Simulation summary

ZnMgO$_{2}$ (C2/m, #12), (100) slab, film thickness 12.9 Å by rigid-ion Morse (force field) -> surface formation energy 1.06 J/m²
Sn$_{2}$CuAu (Pnnm, #58), (001) slab, film thickness 8.6 Å by PBE+D3 -> surface formation energy 1.02 J/m²
GeSiO$_{4}$ (C222$_{1}$, #20), (110) slab, film thickness 10.0 Å by SevenNet-0+D3(BJ) (machine-learned potential) -> surface formation energy 1.21 J/m²
body-centered tetragonal In, (100) slab, film thickness 6.7 Å by LDA (remark: doubtful: it includes the strain energy of another functional's geometry) -> surface formation energy 0.56 J/m²; vs expt.: In (I4/mmm): mean surface energy 0.6 J/m²
C40 NbSi2 (P6222), (0001) surface, 6.6 Å film by PET-OMAD-S (machine-learned potential) -> surface formation energy 2.13 J/m²
BiNi$_{2}$Y$_{2}$Sb (R3m, #160), (11$\bar{2}$0) slab, film thickness 4.5 Å by MACE-MPA-0 (machine-learned potential) -> surface formation energy 1.06 J/m²
Si3As3N (P63/m), (0001) surface, 9.6 Å film by r²SCAN -> surface formation energy 0.13 J/m²
W3Mo (Cmmm), (010) surface, 8.9 Å film by GGA-PBE (remark: doubtful: it includes the strain energy of another functional's geometry) -> surface formation energy 3.13 J/m²
HgCdSe$_{2}$ (P3m1, #156), (11$\bar{2}$0) slab, film thickness 6.6 Å by r²SCAN (remark: doubtful: it includes the strain energy of another functional's geometry) -> surface formation energy 0.26 J/m²
Pb$_{5}$S$_{2}$Se$_{3}$ (C2/m, #12), (110) slab, film thickness 12.3 Å by r²SCAN+rVV10 (remark: doubtful: it includes the strain energy of another functional's geometry) -> surface formation energy 0.52 J/m²
SrCaF4 (R-3m), (11-20) surface, 7.9 Å film by PW91 (remark: doubtful: it includes the strain energy of another functional's geometry) -> surface formation energy 0.59 J/m²
Li$_{4}$PCl (R$\bar{3}$m, #166), (11$\bar{2}$0) slab, film thickness 4.2 Å by MACE-MPA-0+D3(BJ) (machine-learned potential) -> surface formation energy 0.67 J/m²
SnSSe (Imma, #74), (110) slab, film thickness 5.3 Å by r²SCAN -> surface formation energy 0.32 J/m²
Sn$_{4}$Pt (Ccce, #68), (001) slab, film thickness 9.6 Å by PET-OMAD-S (machine-learned potential) -> surface formation energy 0.77 J/m²
wurtzite MgO (P6$_{3}$mc, #186), (10$\bar{1}$0) slab, film thickness 14.3 Å by GGA-PBE (remark: doubtful: it includes the strain energy of another functional's geometry) -> surface formation energy 1.43 J/m²; vs expt.: MgO (phase not stated): surface energy 1.2 J/m² (single crystal, 77 K, approximate mean effective surface energy to initiate cleavage, pre-cracked and tested at -196 C, double-cantilever beam cleavage)
TaTiC (P3m1, #156), (11$\bar{2}$0) slab, film thickness 10.7 Å by optB88-vdW (remark: doubtful: it includes the strain energy of another functional's geometry) -> surface formation energy 3.17 J/m²
Ti2NP (R-3m), (11-20) surface, 6.4 Å film by LDA (remark: doubtful: it includes the strain energy of another functional's geometry) -> surface formation energy 2.20 J/m²
TiWN$_{2}$ (P$\bar{3}$m1, #164), (10$\bar{1}$0) slab, film thickness 4.9 Å by GGA-PBE -> surface formation energy 1.92 J/m²
TlNiFeS$_{2}$ (I$\bar{4}$m2, #119), (100) slab, film thickness 3.7 Å by GGA-PBEsol (remark: not the ground state) -> surface formation energy 0.61 J/m²
hcp Re, (11$\bar{2}$0) slab, film thickness 11.0 Å by EAM (force field) -> surface formation energy 2.94 J/m²
Pd$_{2}$SrP$_{2}$ (I4/mmm, #139), (100) slab, film thickness 8.4 Å by PET-MAD-S 1.6 (machine-learned potential) -> surface formation energy 0.93 J/m²
NiCoAs$_{2}$ (Pnnm, #58), (001) slab, film thickness 12.7 Å by SevenNet-0 (machine-learned potential) -> surface formation energy 0.94 J/m²
rutile SnO$_{2}$, (001) slab, film thickness 6.4 Å by revPBE+D3(BJ) -> surface formation energy 1.98 J/m²
Al$_{2}$GaAs$_{2}$Sb (P3m1, #156), (11$\bar{2}$0) slab, film thickness 8.3 Å by PET-OMat-S+D3(BJ) (machine-learned potential) -> surface formation energy 0.76 J/m²
In$_{3}$NPSb (P3m1, #156), (11$\bar{2}$0) slab, film thickness 6.1 Å by WC (remark: doubtful: it includes the strain energy of another functional's geometry) -> surface formation energy 0.47 J/m²
rutile-type PdF2 (P42/mnm), (100) surface, 9.6 Å film by PET-MAD-S 1.6 (machine-learned potential) -> surface formation energy 0.73 J/m²
C49 TiSi2 (Cmcm), (001) surface, 7.1 Å film by r²SCAN (remark: doubtful: it includes the strain energy of another functional's geometry) -> surface formation energy 1.69 J/m²
rock-salt TaC, (001) slab, film thickness 11.2 Å by MACE-MPA-0 (machine-learned potential) -> surface formation energy 1.92 J/m²; vs expt.: TaC (phase not stated): mean surface energy 1.29 J/m² (1373 K)
Al$_{3}$CuAg (P3m1, #156), (11$\bar{2}$0) slab, film thickness 8.4 Å by PET-OMat-S (machine-learned potential) -> surface formation energy 0.81 J/m²
PbSrF$_{4}$ (R$\bar{3}$m, #166), (11$\bar{2}$0) slab, film thickness 8.3 Å by GGA-PBE (remark: doubtful: it includes the strain energy of another functional's geometry) -> surface formation energy 0.33 J/m²
K$_{2}$ClBr (P4/mmm, #123), (110) slab, film thickness 13.1 Å by PET-OMat-S (machine-learned potential) -> surface formation energy 0.10 J/m²
NbTiN$_{2}$ (I4$_{1}$/amd, #141), (001) slab, film thickness 8.6 Å by optB86b-vdW (remark: doubtful: it includes the strain energy of another functional's geometry) -> surface formation energy 1.67 J/m²